Simulation summary

## cesium copper fluoride (Cs3CuF5) (space group No. 127)
r²SCAN results
remark: the magnetic order is undecided
largest site-resolved magnetic moment: 0.75 μB
Js: 0.06 T
energy of the lowest non-ferromagnetic order relative to the ferromagnetic state: 0.0 meV per magnetic atom

## KCr(SeO4)2 (space group No. 12)
r²SCAN results
largest site-resolved magnetic moment: 2.39 μB
Js: 0.00 T
energy of the lowest non-ferromagnetic order relative to the ferromagnetic state: -6 meV per magnetic atom

## potassium uranium technetium oxide (K2UTcO6) (space group No. 2)
r²SCAN results
largest site-resolved magnetic moment: 1.19 μB
Js: 0.00 T
energy of the lowest non-ferromagnetic order relative to the ferromagnetic state: -183 meV per magnetic atom

## lithium calcium vanadium oxide (LiCa3VO5) (space group No. 5)
r²SCAN+U results
remark: the magnetic order is undecided
largest site-resolved magnetic moment: 1.53 μB
Js: 0.19 T
energy of the lowest non-ferromagnetic order relative to the ferromagnetic state: 0.0 meV per magnetic atom

## potassium cobalt chromium fluoride (KCoCrF6) (space group No. 119)
r²SCAN results
largest site-resolved magnetic moment: 2.59 μB
Js: 0.57 T
energy of the lowest non-ferromagnetic order relative to the ferromagnetic state: 10 meV per magnetic atom

## magnesium iron oxide (MgFeO3) (space group No. 146)
r²SCAN+U results
largest site-resolved magnetic moment: 3.91 μB
Js: 0.94 T
energy of the lowest non-ferromagnetic order relative to the ferromagnetic state: 6 meV per magnetic atom

## lithium nickel iron oxide (LiNi2FeO4) (space group No. 65)
r²SCAN+U results
largest site-resolved magnetic moment: 4.00 μB
Js: 0.80 T
energy of the lowest non-ferromagnetic order relative to the ferromagnetic state: -66 meV per magnetic atom

## TiFe2SiB (space group No. 63)
r²SCAN results
largest site-resolved magnetic moment: 1.88 μB
Js: 0.81 T
abs((N_↑ − N_↓)/(N_↑ + N_↓)) at EF: 8 %
energy of the lowest non-ferromagnetic order relative to the ferromagnetic state: 14 meV per magnetic atom